Calculated properties

Y on Hf's site near the interface of monoclinic HfO2(001) on amorphous SiO2, interface 2 + 0.9 Å into m-HfO2, 7 oxygen neighbours
functional: HISS
remark: one site in one model; a metastable level in HSE06; the same calculation in HSE06 missed its lab check
transition level above valence band of monoclinic HfO2 (+1/0): 2.07 eV
transition level above valence band of monoclinic HfO2 (0/-1): 2.03 eV

gas-phase ion-pair formation e⁻ + BCl3(SMe2) → BCl2(SMe2)⁺ + Cl⁻ + e⁻
functional: CCSD(T)//ωB97X-D3(BJ)
remark: not checked against measurements
thermochemical threshold energy at 0 K: 6.78 eV

zinc-blende GaSb in No. 216, F at the Sb position (FSb)
functional: HSE06
distance from the F atom to its nearest neighbour, Ga (charge +2): 2.04 Å
displacement of the F atom from the lattice site (charge +2): 0.98 Å
distance from the F atom to its nearest neighbour, Ga (charge 0): 2.04 Å
displacement of the F atom from the lattice site (charge 0): 1.18 Å
distance from the F atom to its nearest neighbour, Ga (charge -2): 1.91 Å
displacement of the F atom from the lattice site (charge -2): 1.24 Å

amorphous SiO2 network, reaction Si-O + H2S → Si-SH + H-O of one molecule with one Si-O bond, transition structure for scission of a representative 1.61 Å bond in a 158° Si–O–Si bridge, target Si bound to 4 O, departing O to 2 Si
functional: r2SCAN+rVV10
remark: a learned potential made the glass
Bader charge of the attacked Si: 3.14 e
Bader charge of the leaving O: -1.52 e
Bader charge of the molecule's S: -0.56 e
Bader charge of the transferred H: 0.60 e

CHC* → C2* + H* on W(110)
functional: rev-vdW-DF2
remark: this method missed its lab check
activation barrier from the adsorbed reactant: 1.00 eV

clean silicon (001) 2×1 surface under an equibiaxial in-plane strain of +1.5%, reaction As (second layer) + Si (top layer) → As (top layer) + Si (second layer) (direct exchange between the top two layers; the two bonded atoms swap places directly, with no adatom or vacancy to help), 2.44 nm² slab cell
functional: transition-state theory on RPBE//r2SCAN+rVV10
remark: not checked against measurements; a bare dimer is flat rather than buckled in some state; its electronic state is in doubt; on this stretched face a flat dimer may be lower
log10 of the rate constant of crossing the barrier in s⁻¹ (400 °C): 3.9
log10 of the rate constant of crossing the barrier in s⁻¹ (600 °C): 5.9
log10 of the rate constant of crossing the barrier in s⁻¹ (800 °C): 7.2
log10 of the rate constant of crossing the barrier in s⁻¹ (1000 °C): 8.0

adsorbate-free Si(100) with buckled Si-Si dimers in a p(2×2) arrangement, surface Si atom (bonded to H and 3 Si; 0.3 Å below the adsorbate-free surface's top heavy atom) beside reacted SiH3(NiPr2) (split into C6H16NSi (on Si) and H (on Si)), adsorption density 0.85 nm⁻²
functional: PBEsol ΔSCF on r2SCAN+rVV10 geometries
remark: its lab check passed, but had no case like this; other products may be lower
core-level Si 2p3/2 binding energy (from the vacuum level of the adsorbate-free surface, calibrated to one measured line): 104.31 eV
core-level Si 2p3/2 binding-energy shift (relative to the substrate's own line): -0.03 eV

gaseous VOCl3⁺, doublet, cation of: trichlorooxovanadium
functional: ωB97X-D3(BJ)
zero-point energy: 0.212 eV
lowest harmonic wavenumber: 79 cm-1
highest harmonic wavenumber: 1228 cm-1

the aqueous cleavage of the Si-C bond of Si(NH2)3-CH2SiH3 (a cluster model of SiCN) by water, 3 further explicit waters, in pure water, associative path
functional: r2SCAN-D4/SMD//B3LYP-D4
remark: this method missed its lab check; probably overstates the barrier, as another protonated group would leave first
Gibbs energy barrier at 25 °C (largest rise from the reactants or any minimum reached first, even off the path): 128.2 kJ/mol
log10 of the Eyring rate per bond in s⁻¹ (25 °C, in pure water): -9.7

HCOOH bound to hydroxylated monoclinic HfO2(-111), areal OH densities: terminal 2.3/nm², bridging 2.3/nm², non-dissociative adsorption, θ = 0.76 nm⁻²
functional: HSE06-D3//r2SCAN+rVV10
remark: not checked against measurements; at best metastable, as a reacted form is lower in r2SCAN+rVV10
adsorption energy (negative if bound): -1.39 eV

amorphous Si3N4 surface with 4.3 NH2 nm⁻² and 4.3 NH nm⁻², reaction [C11H19O2]* + Hf(NMe2)4 → NMe2* + [C11H19O2]Hf(NMe2)3 (Hf(NMe2)4 = tetrakis(dimethylamido)hafnium) at a full inhibitor layer of 2,2,6,6-tetramethyl-3,5-heptanedione (enol) (bound by Hthd + NH2* → C11H19O2* + NH3; 1.7 per nm²), supercell area 1.16 nm², p_gas = 10 Pa
functional: transition-state theory on r2SCAN+rVV10
remark: not checked against measurements; from a constrained structure, not a true saddle; its edge-sharing tetrahedra may be unusually reactive; one patch of a glass that a learned potential made; the slab has a lower form; with estimated vibrations
log10 of the prefactor of the reaction from the adsorbed state in s⁻¹ (250 °C): 8.6
log10 of the rate constant of the reaction from the adsorbed state in s⁻¹ (250 °C): -58.7

first transition state in the aqueous cleavage of the In-O bond of In(OH)2(H2O)-OGa(OH)2(H2O) (a cluster model of an oxide of In, Ga, Zn or Sn, such as IGZO or ITO) by H2O2 (keeping its O-O bond), 3 further explicit waters, etchant at 1 mol/L, a path on which the metal first binds the new group; at this point: In-O forms
functional: ωB97M-V/SMD//B3LYP-D4
In-O Wiberg bond order (bond to the leaving group): 0.35
intrinsic atomic orbital charge on the central In: 1.60 e
intrinsic atomic orbital charge on the leaving O: -0.85 e
In-O Wiberg bond order (forming bond): 0.06

MoO2F2* + H* → MoO2F* + HF* over Mo(110) at an H precoverage of 10.7 per nm², simulation cell of 1.12 nm² in the surface plane
functional: r2SCAN+rVV10//rev-vdW-DF2
remark: the same calculation in rev-vdW-DF2 missed its lab check on clean surfaces' barriers; the barrier may be too high, as the path starts above the reactants' lowest state; only an estimate, as no saddle converged
activation barrier from the separately adsorbed reactants: 2.00 eV

interstitial H near the a-HfO2/a-InGaZn4O7 interface, depth of 0.5 Å in amorphous InGaZn4O7 from interface 2, 1 O neighbor(s) in charge state +1, 2 Zn neighbor(s) in charge state -1
functional: HSE06
remark: one site in one model; shallow levels aren't counted
stable charge across the gap of amorphous InGaZn4O7: 1 e

amorphous InGaZnO4 of low density (5.53 g/cm³), O atom (bonded to 1 In, 1 Ga and 1 Zn; 2.92 Å from the defect) at an O vacancy (charge +2; the missing O was bonded to 2 In, 1 Ga and 1 Zn; nearest metals Zn at 2.2 Å, In at 2.5 Å, In at 2.6 Å, Ga at 3.0 Å and Ga at 3.3 Å)
functional: HSE06 on r2SCAN geometries
remark: such values missed their lab check; a learned potential made the glass; includes a lasting rearrangement of the glass
quadrupole coupling C_Q of ¹⁷O: 5.81 MHz

wurtzite AlN with Sc on 33.3% of the cation sites, stress-free, one quasi-random Al32Sc16N48 cell, single domain
functional: PBEsol
elastic constant C11: 297 GPa
elastic constant C12: 149 GPa
elastic constant C13: 133 GPa
elastic constant C33: 185 GPa
elastic constant C44: 97 GPa

the reaction AlCl2I* → AlClI* + Cl* on Al/Sc-terminated Al3Sc(111)
functional: r2SCAN+rVV10//rev-vdW-DF2
remark: this method puts whole depositions too far uphill
reaction energy (each species adsorbed separately): 0.02 eV

SiH3OC(CH3)(CHC(CH3)(O))_ads → acac_ads + SiH3_ads on IrSi(011) (Si termination, b < a < c), acac: acetylacetonate
functional: r2SCAN+rVV10//rev-vdW-DF2
remark: the same calculation in rev-vdW-DF2 missed its lab check; a lower, chelated state may have been missed; the path may rise further; it probably has a faster way to split; only an estimate, as no saddle converged; further bonds break past the saddle
activation barrier from the adsorbed reactant: 1.01 eV

As-doped 2H-WSe2 (P63/mmc) with 1.56% of Se sites substituted (5.0×10²⁰ cm⁻³), layered bulk, periodic dopants (q = 0), undoped r2SCAN+rVV10 cell, w/o SOC
functional: r2SCAN on r2SCAN+rVV10 geometries
remark: the same calculation in HSE06 missed its lab check
optical effective mass (undoped host with as many holes in rigid bands): 0.885 m_e
unscreened plasma energy (undoped host with as many holes in rigid bands): 0.886 eV

surface reaction CH3C(C)CHC(CH3)CH2O(ads) + O(ads) → CH3C(C)CHC(CH3)CHO(ads) + OH(ads) on Ru(10-11)
functional: optB88-vdW//rev-vdW-DF2
remark: not checked against measurements
reaction energy (each species adsorbed separately): -0.12 eV

isolated molybdenum adatom on an unsupported 2H-MoS2 monolayer
functional: HSE06
remark: the same atoms are lower as another defect; the spin is unsure; such sites, shapes and spins missed their lab check
net spin moment (charge 0): 6 μB

the aqueous cleavage of the Si-F bond of Si(OH)3-F by water (helped by NH3), 3 further explicit waters, etchant at 1 mol/L, associative path
functional: ωB97M-V/SMD//B3LYP-D4
remark: this method missed its lab check; the change with temperature is unreliable
Gibbs energy barrier at 80 °C (largest rise from the reactants or any minimum reached first): 47.8 kJ/mol
log10 of the Eyring rate per bond in s⁻¹ (80 °C, 1 mol/L of etchant): 5.8

amorphous 2:1:1 indium-gallium-zinc oxide, In atom (bonded to 5 O at 2.07 to 2.28 Å), sample 4, generated by quenching, no defect introduced
functional: HSE06 on r2SCAN geometries
remark: such values missed their lab check, which had only other elements; a learned potential made the glass
quadrupole coupling C_Q of ¹¹⁵In: -207 MHz

gas-phase dissociative electron attachment e⁻ + Hacnac → CH3C(O)CHC(CH3)NH + CH3⁻, parent molecule: 4-methylamino-3-penten-2-one
functional: r2SCAN-D4//ωB97X-D3(BJ)
remark: not checked against measurements
thermochemical threshold energy at 0 K: 3.27 eV

Co substituting for Si at the coincidence interface of B20 CoSi(001) with Ti(0001), one antisite defect in every 1.15 nm², 6:15 surface cells coincident, 0° twist, Ti lattice strained by 3.4% and -0.5%
functional: r2SCAN
remark: this method missed its lab check; an idealized interface, with no sites tried inside the Ti; the partner has distorted; a lower structure may exist; the host has moments that may be an artifact; the interface was relaxed in a higher electronic state; the conductor would break within itself first
Rice-Wang change in the work of separation per antisite atom (negative if embrittling) (antisite atom on the Ti fracture surface): 1.75 eV
change in the work of separation per area (antisite atom on the Ti fracture surface): 0.24 J/m²

amorphous 3:1:1 indium-gallium-zinc oxide, O atom (bonded to 3 In and 1 Zn at 2.11 to 2.23 Å), sample 4, generated by quenching, no defect introduced
functional: r2SCAN
remark: such values missed their lab check; a learned potential made the glass
quadrupole coupling C_Q of ¹⁷O: 2.40 MHz
field-gradient asymmetry η: 0.62

polar Pca2₁ phase of ZrO2 with 3.12 cat.% Si, cell and ions relaxed to zero stress, single Zr31SiO64 SQS cell
functional: HSE06
remark: not checked against measurements
Hill bulk modulus: 191 GPa
Hill shear modulus: 95 GPa

gas-phase dissociative electron attachment e⁻ + RuCp(SiH3)(CO) → Ru(SiH3)(CO)⁻ + Cp
functional: PBE0-D3(BJ)//ωB97X-D3(BJ)
remark: not checked against measurements; a ground state's spin is unsure
thermochemical threshold energy at 0 K: 2.87 eV

fluorinated anatase TiO2(101), with 5.2 terminal F and 5.2 bridging F per nm², etch step *TiF2 + *O + HF(g) + HF(g) → *TiF2-F + *O-H + HF(g) (HF splitting its H-F bond over TiF2 and O, with a second HF as the proton's relay), periodic slab with a lateral area of 1.16 nm²
functional: HSE06-D3(BJ)//r2SCAN+rVV10
theoretical gap of the thin slab with its surface states (before the step): 4.07 eV
highest occupied level of the slab (before the step, relative to vacuum): -10.55 eV
lowest unoccupied level of the slab (before the step, relative to vacuum): -6.48 eV
theoretical gap of the thin slab with its surface states (at the transition state): 4.09 eV
theoretical gap of the thin slab with its surface states (after the step, with any gaseous product gone): 4.09 eV
highest occupied level of the slab (after the step, with any gaseous product gone, relative to vacuum): -10.55 eV

amorphous In-Ga-Zn oxide (In:Ga:Zn = 2:2:1), O atom (bonded to 3 Ga; 2.85 Å from the defect) at interstitial H (charge -1; as H on metal; nearest metals In at 1.7 Å, Ga at 2.5 Å, Ga at 2.6 Å, Ga at 3.3 Å and Ga at 3.3 Å)
functional: HSE06 on r2SCAN geometries
remark: such values missed their lab check; a learned potential made the glass; the structure isn't a minimum in HSE06; usually not the lowest form at this charge
quadrupole coupling C_Q of ¹⁷O: 6.48 MHz

4H-SiC, P–H defect pair (P_C–H_i), 4H polytype, C(h) site, q = +1, S = 1/2, symmetry ~Cs
functional: HSE06
remark: this charge is never the stable one
net spin on all the C atoms: 0.24 electrons
net spin on all the H atoms: 0.37 electrons
net spin on all the P atoms: 0.10 electrons
net spin on all the Si atoms: 0.28 electrons

F/C49-TiSi2(021) (atomic adlayer, Si-terminated substrate, a < c < b), simulation cell of 1.36 nm² in the surface plane
functional: RPBE//rev-vdW-DF2
remark: not checked against measurements; the surface itself rearranges; lies above a mixture of thinner and denser layers in rev-vdW-DF2; may be far too high, as forms that rebuild the surface were set aside
mean formation energy per adsorbate (14.7 per nm², against F2(g)): -3.60 eV